crystal  symmetry  functional  total magnetic moment per atom [μB per atom]
NiO2  C2/m  r2SCAN+U+rVV10  0.00